Computed values

- ZrC (Fm-3m), fully relaxed (001)[110] shear deformation: r2SCAN minimum acoustic wave modulus ρv_min² (24.5% shear strain) 10.2 GPa
- Co (P63/mmc), (0001)[1-100] shear test under a steady hydrostatic tensile preload of 2 GPa, otherwise free to deform, stress and strain zeroed after preloading: PBEsol minimum acoustic wave modulus ρv_min² (8.8% shear strain) 27.9 GPa
- TiSi2 (P6222), C40 crystal, shear plane (0001), shear direction [-12-10], cell otherwise free to relax: r2SCAN minimum acoustic wave modulus ρv_min² (17.5% shear strain) 33.1 GPa, minimum acoustic wave modulus ρv_min² (24.5% shear strain) 41.9 GPa
- ZrN (Fm-3m), (110)[1-10] shear test under a steady hydrostatic tensile preload of 2 GPa, otherwise free to deform, stress and strain zeroed after preloading: r2SCAN minimum acoustic wave modulus ρv_min² (10.5% shear strain) 85.5 GPa
- NaCl (Fm-3m), in tension along [110], other stresses relaxed: r2SCAN (remark: past the first instability in r2SCAN) minimum acoustic wave modulus ρv_min² (22.5% strain in tension) 0.5 GPa, minimum acoustic wave modulus ρv_min² (25% strain in tension) -1.7 GPa
- PtAl2 (Fm-3m), fluorite-type structure, in shear on (111) along [1-10], other stresses relaxed: r2SCAN minimum acoustic wave modulus ρv_min² (7% shear strain) 15.9 GPa, minimum acoustic wave modulus ρv_min² (8.8% shear strain) 9.5 GPa
- CoAl (Pm-3m), in biaxial tension in (100), equal strains in the plane, free along its normal: r2SCAN (remark: run without spin, though a magnetic state lies lower at the highest stress; past the first instability in r2SCAN) stiffness of the softest long-wavelength acoustic mode at 6% biaxial strain -2.4 GPa, stiffness of the softest long-wavelength acoustic mode at 10% biaxial strain -31.8 GPa, stiffness of the softest long-wavelength acoustic mode at 16% biaxial strain -42.8 GPa
- CuAl2 (I4/mcm), C16 structure, in tension along [110], other stresses relaxed: r2SCAN (remark: past the first instability in r2SCAN) minimum acoustic wave modulus ρv_min² (5% strain in tension) -1.7 GPa, minimum acoustic wave modulus ρv_min² (10% strain in tension) -9.6 GPa
- CoSi2 (Fm-3m), fluorite-type structure, under a constant hydrostatic tension of 2 GPa, in shear on (001) along [110], other stresses relaxed, stress and strain counted from the hydrostatic state: r2SCAN (remark: past the first instability in r2SCAN) minimum acoustic wave modulus ρv_min² (14% shear strain) -10.4 GPa
- Ti5Si3 (P63/mcm), Mn5Si3-type, uniaxial tension along [2-1-10], other stress components relaxed: r2SCAN (remark: run without spin, though a magnetic state lies lower at the highest stress) minimum acoustic wave modulus ρv_min² (17.5% strain in tension) 42.7 GPa
- CaO (Fm-3m), fully relaxed (110)[1-10] shear deformation: r2SCAN (remark: past the first instability in r2SCAN) minimum acoustic wave modulus ρv_min² (14% shear strain) 42.8 GPa, minimum acoustic wave modulus ρv_min² (21% shear strain) 16.8 GPa
- SiC (F-43m), one-dimensional strain normal to (110), laterally clamped: r2SCAN minimum acoustic wave modulus ρv_min² (21% strain in tension) 28.7 GPa